DFT results

Compound & Space group & System & Theory & Remark & Result \\
\hline
Pt3Ag5 & P4/mmm & (110) surface, 4.0 Å film & BLYP & doubtful: it includes the strain energy of another functional's geometry & surface energy σ 0.92 J m-2 \\
copper fluoride CuF$_{3}$ & - & substitutional oxygen on the fluorine site ($\mathrm{O_{F}}$) in a sheet, substituted fraction x = 1/24 & r2SCAN+D4 & - & ΔE$_{sub}$ 2.71 eV \\
tetragonal Sr$_{2}$Pd$_{4}$PAs$_{3}$ & P$\bar{4}$m2 & - & AM05 & - & near-Fermi-level density of states (DOS, window half-width ≈ 0.4 eV) 0.508 states/eV per atom \\
trigonal Ag$_{5}$Cu intermetallic & P$\bar{3}$m1 & substitutional lithium on the copper site ($\mathrm{Li_{Cu}}$), substituted fraction x = 1/4 & rev-vdW-DF2 & - & near-Fermi-level density of states (DOS, window half-width ≈ 0.4 eV) 0.254 states/eV per atom \\
RuGaF6 & R-3 & - & HSE & doubtful & theoretical largest energy gap near the Fermi level 2.799 eV \\
tetragonal Ni$_{5}$Ga$_{4}$Al intermetallic & P4/mmm & - & DFT-LDA & - & theoretical band gap E$_{g}$ 0.00 eV \\
monoclinic hafnium titanium vanadium selenide HfTiV$_{2}$Se$_{8}$ & C2/m & - & r2SCAN+D3(BJ) & - & theoretical band gap E$_{g}$ 0.00 eV \\
Co2PtNi2 & I4/mmm & (110) surface, 7.3 Å film & GGA-PBEsol & - & theoretical band gap E$_{g}$ 0.00 eV \\
tetragonal ScZr$_{2}$Ni$_{2}$ intermetallic & P4/mbm & (100) surface, 7.3 Å thick film & r2SCAN+rVV10 & - & near-Fermi-level density of states (DOS, window half-width ≈ 0.2 eV) 0.965 states/eV per atom \\
monoclinic Cu$_{3}$AgZn$_{2}$Zr$_{2}$Se$_{8}$ & C2 & - & GGA-PBEsol & - & E$_{f}$ -0.58 eV/atom \\
orthorhombic LaPt$_{3}$Al$_{2}$ intermetallic & Cmcm & (110) surface, 12.7 Å thick film & SCAN+rVV10 & - & near-Fermi-level density of states (DOS, window half-width ≈ 0.2 eV) 0.500 states/eV per atom \\
orthorhombic iron nitride Fe$_{3}$N$_{2}$ (001) & Pnma & 11.0 Å thick film & r²SCAN & - & near-Fermi-level density of states (DOS, window half-width ≈ 0.2 eV) 0.507 states/eV per atom; degree of spin polarisation around E$_{F}$ -38.84 %; largest local spin magnetic moment μ$_{spin}$ 3.228 μ_B \\
KCeSe4 & P4/nbm & (100) surface, 12.5 Å film & r²SCAN & doubtful: it includes the strain energy of another functional's geometry & surface energy σ 0.51 J m-2 \\
PtCaH₄ (001) surface & No. 71 & 10.2 Å film & HSE & - & surface energy σ 0.16 J m-2 \\
monoclinic indium gallium aluminum telluride In$_{2}$GaAlTe$_{4}$ (100) & C2 & 10.5 Å thick film & r²SCAN & - & mean distance to the closest neighbouring atom 2.748 angstrom; geometric slab thickness excluding atomic radii 10.96 angstrom; closest atom–atom distance 2.494 angstrom \\
hexagonal osmium boride Os$_{2}$B$_{3}$ & P6$_{3}$/mmc & - & BEEF-vdW & - & E$_{f}$ -0.23 eV/atom \\